{"compound": "an O vacancy near the interface of amorphous HfO2 on amorphous InGaZn4O7", "system": "1.8 Å into the amorphous InGaZn4O7 from interface 1, at a site bonded to 1 Ga + 1 In + 2 Zn", "method": "HISS", "remark": "one site in one model; shallow levels aren't counted; a lower structure may be missing", "charge state stable throughout the band gap of amorphous InGaZn₄O₇ [e]": 2}
{"compound": "near-interface oxygen vacancy in a-Al₂O₃/a-InGaZn₄O₇", "system": "0.4 Å from interface 2 in a-Al₂O₃, coordinated by 2 Al and 1 In", "method": "HISS", "remark": "one site in one model; shallow levels aren't counted; a nearby site is lower; a lower state of another sort isn't counted; includes a wider rearrangement of the stack; a lower structure may be missing", "charge state stable throughout the band gap of amorphous InGaZn₄O₇ [e]": 2}